Simulation summary

When Zr2WTiSi4 (Pm) is calculated with SCAN (remark: doubtful: it includes the strain energy of another functional's geometry), the formation energy is -0.58 eV per atom.

We ran r²SCAN on HfMoTi2N4 (Pmm2, #25) and found that its formation energy is -1.48 eV per atom.

We ran GGA-PBEsol on HfZrCN (I41md, #109) and found that its formation energy is -1.50 eV per atom.

We ran r²SCAN+SOC on Ta3Mo5 (Cmmm, #65) and found that its formation energy is -0.17 eV per atom.

We ran MACE-MPA-0 (machine-learned potential) on CaAc2O4 (I4/mmm, #139) and found that its formation energy is -3.13 eV per atom.

When ZrTaSi (Fmmm, #69) is calculated with r²SCAN, the formation energy is -0.71 eV per atom.

We ran r²SCAN+SOC on HfZrZn2Cu2Al2 (P-4m2, #115) and found that its formation energy is -0.26 eV per atom.

When Ti3NbC2 (R-3m, #166) is calculated with HSE, the formation energy is -0.72 eV per atom.

We ran HSE on LaInS2 (Pmma, #51) and found that its formation energy is -1.15 eV per atom.

We ran r²SCAN on MgAuCuSn (F-43m, #216) and found that its formation energy is -0.11 eV per atom.

We ran PET-OMAD-S (machine-learned potential) on CuAuCdGeTe4 (I-4, #82) and found that its formation energy is -0.09 eV per atom.

When Sr3PCl3 (Pm-3m) is calculated with RPA@r²SCAN, the formation energy is -2.32 eV per atom.

When BaMgAu2Ga (I-4m2, #119) is calculated with HSE, the formation energy is -0.59 eV per atom.

When Cu2InBS4 (I-4, #82) is calculated with LDA (remark: doubtful: it includes the strain energy of another functional's geometry), the formation energy is -0.50 eV per atom.

When Mg2PbGeBi4 (I-4) is calculated with MACE-MPA-0 (machine-learned potential), the formation energy is 0.13 eV per atom.

When Hf3Se (Cmcm, #63) is calculated with optPBE-vdW, the formation energy is -0.54 eV per atom.